ordered Hg0.5Cd0.5O [C2/m, No. 12] was studied in r²SCANh, where its net magnetization equals 0.00 μ_B/atom.

Within r²SCAN, As1 Se3 Y4 [I4/mmm, No. 139] is found to have a net magnetization of 0.00 μ_B/atom.

Within r²SCAN, Ca1 O2 V1 [I4_1/amd, No. 141] is found to have a net magnetization of 0.00 μ_B/atom.

Ir7 Pt1 [Fm-3m, No. 225] was studied in r²SCAN+rVV10, where its net magnetization equals 0.00 μ_B/atom.

Within r²SCAN+rVV10, Al6 C3 N2 [R-3m, No. 166] is found to have a net magnetization of 0.00 μ_B/atom.

Within r²SCAN+U, Mg1 Mn4 O8 [P-1, No. 2] is found to have a net magnetization of 0.00 μ_B/atom.

B3 Ca5 F1 O9 [Cm, No. 8] was studied in PBE0, where its net magnetization equals 0.00 μ_B/atom.

Within r²SCAN, Nb2 Ta1 Te8 V1 [R3m, No. 160] (remark: the magnetic order is undecided) is found to have a net magnetization of 0.31 μ_B/atom.

Within r²SCAN, double perovskite barium nickel tungstate is found to have a net magnetization of 0.00 μ_B/atom.

Within HSEsol, Al1 Cd1 Sb1 Te1 [Cc, No. 9] is found to have a net magnetization of 0.00 μ_B/atom.

LuCuS2 [P3m1] was studied in r²SCANh, where its net magnetization equals 0.00 μ_B/atom.

Within r²SCAN, Al1 Fe3 Mn4 [Immm, No. 71] is found to have a net magnetization of 0.00 μ_B/atom.

Within r²SCAN, Cd2 O4 Zr1 [C2/m, No. 12] is found to have a net magnetization of 0.00 μ_B/atom.

Within r²SCAN+U, Cu11 Nb6 O26 [P-1, No. 2] is found to have a net magnetization of 0.00 μ_B/atom.

NbCrSi [P-62m] was studied in GGA-PBEsol, where its net magnetization equals 0.00 μ_B/atom.

Within r²SCAN, kappa-phase Zr9W4Fe is found to have a net magnetization of 0.00 μ_B/atom.

orthorhombic ZnSiN2 [Pna21] was studied in r²SCAN+rVV10, where its net magnetization equals 0.00 μ_B/atom.

Within r²SCAN, Al4 Ca3 Si6 [P-3m1, No. 164] is found to have a net magnetization of 0.00 μ_B/atom.

Mo1 Si1 Zr1 [Pnma, No. 62] was studied in r²SCAN, where its net magnetization equals 0.00 μ_B/atom.

Within r²SCAN+rVV10, Pt2 Te1 [P6_3/mmc, No. 194] is found to have a net magnetization of 0.00 μ_B/atom.

GeSe2 [P-3m1] was studied in HSE06+D3, where its net magnetization equals 0.00 μ_B/atom.

Within r²SCAN, Al2 Ga2 Mn3 [I4/mmm, No. 139] is found to have a net magnetization of 0.49 μ_B/atom.

chalcopyrite CuAlS2 [I-42d] was studied in r²SCAN, where its net magnetization equals 0.00 μ_B/atom.

Within r²SCAN, Er4Ni3Ir [Pmm2] (remark: 4f moments left out) is found to have a net magnetization of 0.00 μ_B/atom.